Simulation summary

At the r2SCAN+rVV10 level, a surface O atom (bonded to 3 Mo, and to Ti of the adsorbate; 0.2 Å above the adsorbate-free surface's top heavy atom; one of 2 alike) beside the adsorbed product of the step TiCl4 → TiCl3* + Cl* on Mo(110) with half a monolayer of O adsorbed at three-fold hollows in a (2×1) pattern (at a coverage of 0.89/nm²) (remark: the product may have lower forms) shows a shortest O–Mo bond length of 2.07 angstrom, a d$_{max}$(O–Mo) of 2.39 angstrom and a r(O_surf–Ti_ads) of 1.87 angstrom.